Calculated properties

crystalline MoTaN2/amorphous Al2O3 gate stack / r2SCAN with HSE06 band edges (remark: a learned potential made the glass; doubtful) / hole barrier 3.032 eV
BaCr/amorphous HfO2 gate stack / r2SCAN with HSE06 band edges (remark: a learned potential made the glass; doubtful) / hole barrier 4.576 eV
crystalline HfMoN2/amorphous HfO2 gate stack, with 7 O/nm² at the interface / r2SCAN with HSE06 band edges (remark: a learned potential made the glass; doubtful) / hole barrier 2.783 eV
Ag3Zr/amorphous Al2O3 gate stack / r2SCAN with HSE06 band edges (remark: a learned potential made the glass; doubtful) / hole barrier 4.503 eV
rhombohedral Ni3Se2(10-11)/orthorhombic PdSe2(001) / r2SCAN+rVV10 with HSE06 band edges (remark: this method failed a lab check: a barrier's change between two metals on one substrate) / hole barrier 0.30 eV
largely disordered LaNb/amorphous ZrO2 gate stack, with 4.5 O/nm² at the interface / r2SCAN with HSE06 band edges (remark: a learned potential made the glass; doubtful) / hole barrier 4.408 eV
amorphous Sr0.7Si0.3O1.3 gate dielectric on GaN / r2SCAN with hybrid band edges (remark: a learned potential made the glass) / hole barrier 0.637 eV
amorphous ZrxTi1−xO2 (x = 0.7) gate dielectric on 4H-SiC / r2SCAN with hybrid band edges (remark: a learned potential made the glass) / hole barrier 1.879 eV